DFT results

The reaction C2F3O2* + H2 → CF3COOH + H* at a full inhibitor layer of CF3COOH (bound by CF3COOH → C2O2F3* + ½ H2; 6.1 per nm²) on bare copper(111) (cell footprint 1.48 nm²) was studied in optB88-vdW//r2SCAN+rVV10 (remark: r2SCAN+rVV10 missed its lab check on layers' densities and losses), where its reaction barrier from the adsorbed state equals 0.63 eV, its transition-state energy relative to the separated reactants equals 0.75 eV, its reaction energy from the separated reactants to the adsorbed products equals -0.01 eV, its ΔE, separated reactants → separated products equals 0.71 eV and its desorption energy of the gaseous by-product equals 0.72 eV.
The reaction Mo(cht)(CO)2* + H2 → MoH(cht)(CO)2* + H* (with that H on an atom that held the fragment) on amorphous MoO3 with 4.1 OH per nm² (a model of molybdenum's native oxide), carrying the product of Mo(cht)(CO)3 → Mo(cht)(CO)2* + CO (1.46 nm² cell, gas at 10 Pa) was studied in transition-state theory on rev-vdW-DF2//r2SCAN+rVV10 (remark: not checked against measurements; a higher saddle may lie on the way; a lower path may exist; a spin crossing wasn't calculated; one patch of a glass that a learned potential made; the adsorbed and transition states count from slightly different forms of the surface; the precursor's own reaction is doubtful; the reference surface relaxed to a lower form; the surface rearranged as it relaxed; with estimated vibrations), where its lg(k/s⁻¹) for the reaction starting from the adsorbed state, 250 °C equals -7.4.
Within r2SCAN+rVV10, the reaction O-H* + HfCp(OMe)3 → O-Hf(C5H5)(OMe)2* + MeOH (HfCp(OMe)3 = (cyclopentadienyl)trimethoxohafnium) at a full inhibitor layer of acetic acid (bound by AcOH + OH* → C2H3O2* + H2O; 6.7 per nm²), less one molecule per cell, on amorphous HfO2 with 6.7 OH/nm² (cell footprint 1.19 nm²) (remark: not checked against measurements; a spectator ligand has slipped on or left its metal; one patch of a glass that a learned potential made; other bonds change too) is found to have a reaction energy from the separated reactants to the adsorbed products of -0.75 eV.
The reaction [C6H6N]* + Al(iBu)3 → iBu* + [C6H6N]Al(iBu)2* (Al(iBu)3 = triisobutylaluminium) at a full inhibitor layer of aniline (bound by aniline → C6H6N* + ½ H2; 1.9 per nm²) on bare Ru(0001) (1.57 nm² cell, gas at 10 Pa) was studied in transition-state theory on rev-vdW-DF2//r2SCAN+rVV10 (remark: not checked against measurements; a higher saddle may lie on the way; an unconfirmed saddle; with estimated vibrations), where its lg(k/s⁻¹) for the reaction starting from the adsorbed state, 250 °C equals 6.9.
Bis(acetylacetonato)dicarbonylruthenium adsorbed on clean TiN(100) (at a gas pressure of 10 Pa, in a 1.78 nm² simulation cell) was studied in transition-state theory on optB88-vdW//r2SCAN+rVV10 (remark: not checked against measurements; the adsorbed molecule has a nearly broken bond), where its log10(equilibrium coverage) of the molecularly adsorbed species at 250 °C, as a fraction of sites and with reactions neglected equals 0.0.
Within rev-vdW-DF2//r2SCAN+rVV10, the reaction MoOF4 → MoF4* + O* at a full inhibitor layer of butanethiol (bound by BuSH → C4H9S* + ½ H2; 6.1 per nm²), less one molecule per cell, on bare tungsten(110) (cell footprint 1.48 nm²) (remark: not checked against measurements; the reference layer relaxed to a lower form) is found to have a reaction energy from the separated reactants to the adsorbed products of -3.25 eV.
Bis(N,N'-diisopropylacetamidinato)cobalt adsorbed on a full inhibitor layer of (dimethylamino)trimethylsilane (bound by SiMe3(NMe2) + H* → SiC3H9* + C2H7N; 0.7 per nm²) on methylated amorphous SiO2 with 2.8 Si-CH3/nm² and 1.4 OH/nm² (model of SiOCH) (cell footprint 1.45 nm²) was studied in ωB97M-V//r2SCAN+rVV10 (remark: not checked against measurements; one patch of a glass that a learned potential made; the slab may have a lower form), where its energy of molecular adsorption, with negative values meaning bound equals -0.99 eV.